Simulation summary

| compound | symmetry | system | theory | remark | result |
|---|---|---|---|---|---|
| ThSiO4 | I41/amd | at 600 K | r2SCAN | - | median free path (heat carriers) 38 nm; median speed (heat carriers) 3.1 km/s; median lifetime (heat carriers) 11 ps |
| NaSn(HPO$_{4}$)F | #62 | - | r2SCAN+rVV10 and r2SCAN | - | strongest infrared line 1030 cm-1; strongest infrared line's intensity 1299 km/mol; total infrared intensity 6473 km/mol; highest polar longitudinal frequency 3444 cm-1 |
| 2H-CuGaO$_{2}$ | - | - | r2SCAN | - | vibrational free energy (50 K) 65 meV/atom; vibrational free energy (100 K) 63 meV/atom; vibrational free energy (200 K) 53 meV/atom; vibrational free energy (298 K) 36 meV/atom; vibrational free energy (600 K) -53 meV/atom; vibrational free energy (1000 K) -227 meV/atom |
| ordered ZnSe$_{0.5}$S$_{0.5}$ | #156 | electrons | r2SCAN with spin–orbit coupling | - | Seebeck coefficient at 900 K (doping 1e+18 per cm³) -417 μV/K; Seebeck coefficient at 900 K (doping 1e+19 per cm³) -226 μV/K; Seebeck coefficient at 900 K (doping 1e+20 per cm³) -81 μV/K |
| Ta$_{3}$SBr$_{7}$ | #8 | - | r2SCAN+rVV10 and r2SCAN | - | strongest infrared line 175 cm-1; strongest infrared line's intensity 150 km/mol; total infrared intensity 590 km/mol; highest polar longitudinal frequency 424 cm-1 |
| Rb2NaHoF6 | I4/m | - | r2SCAN | - | mean phonon frequency (Rb) 72 cm-1; mean phonon frequency (Na) 223 cm-1; mean phonon frequency (Ho) 142 cm-1; mean phonon frequency (F) 228 cm-1 |
| Cu$_{3}$AsSeS$_{3}$ | #8 | - | r2SCAN with spin–orbit coupling | The undoped crystal's own electrons and holes change the coefficient by 10 μV/K or more up to 10²⁰ per cm³ at 300 K, up to 10²¹ at 600 K and up to 10²¹ at 900 K, and the second set's often at heavier doping and lower temperature too. Those values hang on the overlap, and on giving electrons and holes the same relaxation time. r2SCAN can close a real gap. HSE06 gives these bands a gap of 0.39 eV | undoped conductivity over relaxation time (300 K) 13 ×10¹⁸ per Ω m s; undoped conductivity over relaxation time (600 K) 18 ×10¹⁸ per Ω m s; undoped conductivity over relaxation time (900 K) 24 ×10¹⁸ per Ω m s |
| ordered Sb$_{2}$Se$_{2.625}$S$_{0.375}$ | #2 | - | r2SCAN with spin–orbit coupling | The undoped crystal's own electrons and holes change the coefficient by 10 μV/K or more up to 10¹⁸ per cm³ at 900 K, and the second set's often at heavier doping and lower temperature too. Those values hang on the gap, and on giving electrons and holes the same relaxation time. r2SCAN usually makes a gap too narrow | undoped carriers of each sign (600 K) 3.7e+15 per cm³; undoped carriers of each sign (900 K) 2.6e+17 per cm³ |